Simulation summary

We ran r2SCAN on a nearest-neighbor Mg_Si–Al_Si pair in α-quartz SiO2 (P3_221) (charge -1, C1 symmetry, atom: the defect's O, with 1 O, 1 Si and 1 Mg as neighbours) and found that its ω_E (stiffest axis, all other atoms clamped) is 767 cm^-1, its Einstein-oscillator wavenumber ν̃_E for one atom vibrating along its second-stiffest axis in an otherwise rigid lattice is 546 cm^-1 and its ν̃_E (softest axis, all other atoms fixed) is 286 cm^-1.